DFT results

At the r2SCAN level, hexagonal La2O3 in P-3m1 (+3.6% shear strain between [0001] and [11-20]) shows a lowest q = 0 optical phonon frequency ν_opt (minus sign if imaginary) of 100.3 cm-1, a lattice thermal conductivity (κxx + κyy + κzz)/3 at room temperature of 3.694 W/mK, a lattice thermal conductivity perpendicular to the c axis at room temperature of 3.821 W/mK, a lattice thermal conductivity κL along c at room temperature of 3.439 W/mK and an average lattice thermal conductivity of the isotopically pure crystal at room temperature of 3.695 W/mK.
According to PET-OMat-S (machine-learned potential), NiIrSrBaO6 in F-43m, No. 216 has a lowest q = 0 optical phonon frequency ν_opt (minus sign if imaginary) of -102.9 cm-1.
At the MACE-MPA-0+D3(BJ) (machine-learned potential) level, ordered SrZr0.5Ti0.5O3 in C2/m, No. 12 shows a lowest q = 0 optical phonon frequency ν_opt (minus sign if imaginary) of 69.26 cm-1.
According to HSE06, CuLaBaS4 in I4mm, No. 107 has a lowest q = 0 optical phonon frequency ν_opt (minus sign if imaginary) of 66.96 cm-1.
At the PET-MAD-S 1.6 (machine-learned potential) level, ZrTiSi2 in Pmn21 shows a lowest q = 0 optical phonon frequency ν_opt (minus sign if imaginary) of 153.2 cm-1.
At the MACE-MPA-0 (machine-learned potential) level, RhMnTiGe in F-43m, No. 216 ((001) biaxial strain, ε∥ = +1.6%, ε⊥ = 0) shows a lowest q = 0 optical phonon frequency ν_opt (minus sign if imaginary) of 169.2 cm-1.
At the PBEsol level, AlCuV in I4mm, No. 107 shows a lowest q = 0 optical phonon frequency ν_opt (minus sign if imaginary) of 189.0 cm-1, a phonon-limited basal-plane resistivity at room temperature of 21.48 μΩ-cm, a ρc (phonon-limited, 300 K) of 41.51 μΩ-cm, an EPC constant λ of 0.288 and a mean free path le of conduction electrons at room temperature of 5.810 nm.
At the PET-MAD-S 1.6 (machine-learned potential) level, ordered Ga0.5Al0.5As0.25Sb0.75 in P3m1, No. 156 ((11-20) in-plane biaxial strain of +1%) shows a lowest q = 0 optical phonon frequency ν_opt (minus sign if imaginary) of 42.57 cm-1.
According to SevenNet-l3i5 (machine-learned potential), Sc3TiBi2P2 in P3m1 has a lowest q = 0 optical phonon frequency ν_opt (minus sign if imaginary) of 48.12 cm-1.
According to r2SCAN, ordered CuTlS0.5Te1.5 in C2, No. 5 has a lowest q = 0 optical phonon frequency ν_opt (minus sign if imaginary) of 40.71 cm-1.
At the PBEsol level, ZrY2LaO in P4/mmm, No. 123 shows a lowest q = 0 optical phonon frequency ν_opt (minus sign if imaginary) of 100.8 cm-1, a phonon-limited basal-plane resistivity at room temperature of 49.86 μΩ-cm, a ρc (phonon-limited, 300 K) of 38.27 μΩ-cm, an EPC constant λ of 0.477 and a mean free path le of conduction electrons at room temperature of 3.607 nm.
According to HSE06, CdB2ZrS3O3 in P1, No. 1 has a lowest q = 0 optical phonon frequency ν_opt (minus sign if imaginary) of 63.00 cm-1.